Simulation summary

Within r2SCAN+rVV10, the reaction O-H* + Ge(OMe)4 → O-Ge(OMe)3* + MeOH (first ligand exchange) on (101) surface of α-cristobalite SiO2 with 4.9 Q³ silanols per nm² (cell area 1.63 nm²) is found to have a ΔZPE (adsorbed reactants → transition state) of -0.07 eV, a zero-point energy correction to the transition-state energy relative to the separated reactants of -0.06 eV, a ΔZPE of adsorption prior to reaction of 0.01 eV and a zero-point contribution to the reaction energy, with reactants and products each at infinite separation of -0.01 eV.